First-principles data

[r2SCAN+rVV10] MnGeSe3 (R-3, no. 148), at 600 K (remark: metallic, and in good metals electrons carry most of the heat; the lattice part leaves out scattering by electrons, so may be too high): intragrain lattice thermal conductivity along a for a grain size of 100 nm = 2.1 W m-1 K-1, b-axis κph within one 100 nm crystallite = 2.1 W m-1 K-1, c-axis lattice thermal conductivity of a single 100 nm grain = 0.42 W m-1 K-1
[DFT (r2SCAN)] AcHS (P63/mmc), at 600 K: intragrain lattice thermal conductivity along a for a grain size of 100 nm = 3.0 W m-1 K-1, b-axis κph within one 100 nm crystallite = 3.0 W m-1 K-1, c-axis lattice thermal conductivity of a single 100 nm grain = 2.2 W m-1 K-1
[r2SCAN+rVV10] ordered Mg0.5Hg0.5Se (Cm, no. 8), at 300 K: intragrain lattice thermal conductivity along a for a grain size of 100 nm = 0.46 W m-1 K-1, b-axis κph within one 100 nm crystallite = 0.98 W m-1 K-1, c-axis lattice thermal conductivity of a single 100 nm grain = 0.45 W m-1 K-1
[r2SCAN+U] CoPdTeO6 (P-31c, no. 163), at 600 K: intragrain lattice thermal conductivity along a for a grain size of 100 nm = 5.5 W m-1 K-1, b-axis κph within one 100 nm crystallite = 5.5 W m-1 K-1, c-axis lattice thermal conductivity of a single 100 nm grain = 3.1 W m-1 K-1
[DFT (r2SCAN)] ZrSnO4 (I-4m2, no. 119), at 300 K: intragrain lattice thermal conductivity along a for a grain size of 100 nm = 15 W m-1 K-1, b-axis κph within one 100 nm crystallite = 15 W m-1 K-1, c-axis lattice thermal conductivity of a single 100 nm grain = 7.0 W m-1 K-1
[DFT (r2SCAN)] SrCuScSe2S (Cmcm, no. 63), at 600 K: intragrain lattice thermal conductivity along a for a grain size of 100 nm = 1.8 W m-1 K-1, b-axis κph within one 100 nm crystallite = 0.80 W m-1 K-1, c-axis lattice thermal conductivity of a single 100 nm grain = 1.3 W m-1 K-1
[DFT (r2SCAN)] Nd4O4Se3 (Amm2, no. 38), at 300 K: intragrain lattice thermal conductivity along a for a grain size of 100 nm = 3.9 W m-1 K-1, b-axis κph within one 100 nm crystallite = 5.3 W m-1 K-1, c-axis lattice thermal conductivity of a single 100 nm grain = 1.7 W m-1 K-1
[r2SCAN+rVV10] CdZnSn2As4 (I-4), at 600 K: intragrain lattice thermal conductivity along a for a grain size of 100 nm = 2.3 W m-1 K-1, b-axis κph within one 100 nm crystallite = 2.3 W m-1 K-1, c-axis lattice thermal conductivity of a single 100 nm grain = 2.2 W m-1 K-1